{"compound": "platinum digermanide (PtGe2)", "space_group": "Pnnm, no. 58", "system": "(001)-oriented surface, 5.8 Å film", "method": "LDA", "E_vac − EF [eV]": 4.9}
{"compound": "Al2CaSi2 (11-20)", "space_group": "P-3m1, no. 164", "system": "6.2 Å film", "method": "PET-MAD-S 1.6 (machine-learned potential)", "surface formation energy [J m⁻²]": 1.1}
{"compound": "aluminum chloride (AlCl3)", "space_group": "C2/m, no. 12", "method": "PBEsol+D3(BJ)", "calculated energy gap [eV]": 5.0}
{"compound": "GaSbTi (100)", "space_group": "Fdd2, no. 43", "system": "5.3 Å film", "method": "PBEsol", "electronic density of states near the Fermi level (within about 0.2 eV) [states/eV per atom]": 0.785}